First-principles data

* tetragonal calcium titanate (#140), +0.75% uniaxial strain along [110]: HSE lowest optical phonon frequency at Γ (imaginary shown as negative) -111.6 cm-1
* tetragonal lead cadmium sulfide Pb₂CdS₃ (#139): DFT-LDA elastic modulus C44 16.10 GPa, Voigt-Reuss-Hill Poisson ratio ν_VRH 0.296, aggregate compressional wave velocity V_P 3.732 km/s, transverse elastic wave velocity in the polycrystal 2.009 km/s, θ_D^el 234.6 K
* trigonal CaTlO₆I (#149): GGA-PBEsol conduction-band effective mass 0.40 mₑ
* rhombohedral manganese platinum telluride MnPtTe (#160), -1.5% uniaxial strain along [1-100], other dimensions held: GGA-PBEsol D(E) averaged from about 0.4 eV below to about 0.4 eV above E_F 0.322 states/eV per atom, largest local spin magnetic moment μ_spin 4.020 μB, strain energy E_s 2.024 meV atom⁻¹, σ_uniaxial (tensile > 0) -2.106 GPa
* tetragonal CrPt₄Ni₃ intermetallic (#139), -3.6% uniaxial strain along [001]: HISS D(E) averaged from about 0.2 eV below to about 0.2 eV above E_F 0.262 states/eV per atom, electron spin polarization in an energy window around E_F -43.60 %, largest local spin magnetic moment μ_spin 3.111 μB
* Ca3NbAu4 (P4/mmm): PET-MAD-S 1.6 (machine-learned potential) (remark: without LO-TO splitting) highest optical phonon frequency at Γ 201 cm-1
* monoclinic neptunium silicide NpSi (#11), +1.5% biaxial strain in the (100) plane: GGA-PBEsol net spin moment 0.00 μB/atom
* Ga3AlNP3 (Amm2): GFN1-xTB (tight binding) (remark: without LO-TO splitting) highest optical phonon frequency at Γ 364 cm-1